First-principles data

hybrid DFT (HSE06) run on tetragonal Fr2MnI2Cl4 (space group I4/mmm) finished: magnetization M = 0.3 μ_B/atom
DFT (PBEsol) run on Ni2BiPO7 (space group Cm), on the lattice of Ni2VPO7 finished: largest atomic spin magnetic moment = 1.544 μ_B
WC run on Sr2FeNbO6 (space group Fm-3m) (remark: not the ground state; doubtful: the run may have ended in a false, metastable or unconverged electronic or spin state) finished: average DOS within approximately ±0.4 eV of the Fermi level = 0.436 states/eV per atom, electron spin polarization in an energy window around EF = -45.75 %, largest atomic spin magnetic moment = 1.355 μ_B
DD-r²SCANH run on cubic IrSbTe (space group P213) finished: calculated Eg = 1.2 eV
DFT (r2SCAN) run on monoclinic ordered InAs0.25P0.75 (space group Cm) finished: conduction-band effective mass = 0.06 m_0
DFT (r2SCAN) run on GeSi4 (space group C2/m) (remark: without LO-TO splitting) finished: highest phonon wavenumber at q = 0 (without LO–TO splitting) = 505 cm^-1
DFT (PBEsol) run on InAl3P2As2 (space group P-4m2), -1% uniaxial strain along [110] finished: energy relative to the unstrained structure = 0.503 meV atom⁻¹, uniaxial tensile stress (negative in compression) = -0.690 GPa
DFT (PBEsol) run on rhombohedral Mg2Hg2Se3Te (space group R3m) (remark: without LO-TO splitting) finished: highest phonon wavenumber at q = 0 (without LO–TO splitting) = 302 cm^-1
r²SCAN+rVV10 run on CrZrAs2 (space group P-3m1) finished: calculated Eg = 0.0 eV
optB86b-vdW run on monoclinic InGa3AsSb3 (space group Cm) (remark: doubtful: it includes the strain energy of another functional's geometry) finished: formation enthalpy = 0.0 eV/atom
DFT (r2SCAN) run on orthorhombic BeZn4Se4Te (space group Imm2) finished: minimum optical phonon frequency ω_min at the Γ point (imaginary modes negative) = 48.88 cm^-1, average high-frequency dielectric constant = 6.566, static refractive index n(0) averaged over directions = 2.562
DFT-LDA run on rhombohedral MgY2SnO6 (space group R-3) finished: minimum optical phonon frequency ω_min at the Γ point (imaginary modes negative) = 149.7 cm^-1, average high-frequency dielectric constant = 4.145, static refractive index n(0) averaged over directions = 2.036, optical anisotropy Δn (ne − no) = -0.029